| crystal | symmetry | theory | formation energy [eV per atom] |
|---|---|---|---|
| PtPdV | Imm2, orthorhombic | DFT-r2SCAN | -0.49 |
| AgSe₄ | P2₁/c, monoclinic | r2SCAN+rVV10 | 0.04 |